Calculated properties

* SnMn₂PbO₈ (Cmmm): r²SCAN+U computed band gap E_g 0.74 eV
* VCu₂O₅ (Pnnm): r²SCAN separation of the two highest valence bands in the VBM spin channel 0.00 eV